DFT results

formula & symmetry & case & theory & remark & result \\
\hline
AlH$_2$(acac) surface species on the (111) facet of Pt & - & acac: acetylacetonate & rev-vdW-DF2 & this method missed its lab check & adsorption energy, with more negative values meaning stronger binding -0.31 eV; formation energy w.r.t. Al(s) + CH$_4$(g) + H$_2$O(g) + H$_2$(g) 3.93 eV \\
monoclinic IGZO & P2/m & vacancy-H pair (V$_{In}$–H$_{i}$), cation-ordered model, 6-fold O-coordinated In site, mean neighbour distance 2.19 Å, spin moment 2 μB at charge +2 and 1 μB at charge +1 & HISS & the same atoms are lower as another defect; such values missed their lab check & vertical emission energy for radiative electron capture at charge state +2 0.61 eV; vertical photoionisation energy for hole release from charge state +2 3.43 eV \\
rutile GeO$_2$ (P42/mnm) with W at 6.25% of the Ge positions and a dopant density of 2.2 × 10²¹ /cm³ & - & neutral dopants in periodic images, cell of undoped host at r2SCAN, D$_{2h}$, no SOC & TASK on r2SCAN geometries & not checked against measurements; another form is close in energy, and other methods may prefer it & first moment of the majority-spin W d-derived conduction-band level, measured from the VBM 3.96 eV; lower band edge of the majority-channel W d resonance in the conduction band with respect to the VBM 3.91 eV; E$_{top}$(majority-spin W d, CB) − E$_{VBM}$ 3.99 eV; majority-spin CB W d level occupation 0.0 %; share on W of the majority-spin W d level in the conduction band 77 % \\
bare (111)-oriented Ir & - & band of the skeletal bend at C bonded to three C and Pt (mixed with the skeletal bend at Ir bonded to C and 9 Ir; skeletal bend at CH bonded to two C, Ir and Pt; the highest in wavenumber of 3 such; one mode per cell) at the reacting site after the step Pt(MeCp)Me3 → C9H15Pt* + H* (Pt(MeCp)Me3 dissociates at a C-H bond of the ring's methyl), simulation cell of 1.0 nm² & rev-vdW-DF2 & such values missed their lab check in r2SCAN+rVV10; the product may have lower forms & ω$_{harm}$ 628 cm⁻¹ \\